Simulation summary

* (001)-oriented FeNiSi2 surface (#4), t_film = 4.5 Å: PBE (remark: doubtful) nearest-neighbor distance averaged over all atoms 2.291 Å, film thickness measured between the outermost atomic centers 2.755 Å, shortest interatomic distance d_min 2.265 Å
* (0001)-oriented Mo3TlTe3 surface (#176), t_film = 9.2 Å: PBE nearest-neighbor distance averaged over all atoms 2.789 Å, film thickness measured between the outermost atomic centers 7.130 Å, shortest interatomic distance d_min 2.437 Å